First-principles data

Calculations on the (100) surface of HfTiGeSi3 [C2] (8.6 Å film) with DFT-PBEsol yield a density of states within about 0.2 eV of the Fermi level of 0.463 states/eV per atom.
With DFT-PBE, we obtain for Sn3Ge2Si [P3m1] a density of states within about 0.2 eV of the Fermi level of 0.142 states/eV per atom.